When H_O in low-density a-InGaZnO$_{4}$ (5.24 g/cm³) is calculated with HISS (remark: a learned potential made the glass; not checked against measurements), the standard deviation over sites of the lowest single-hop barrier (charge +1, from H on metal to a hydroxyl) is 0.32 eV and the standard deviation over sites of the lowest single-hop barrier (charge +1, H moves among the metals) is 0.80 eV.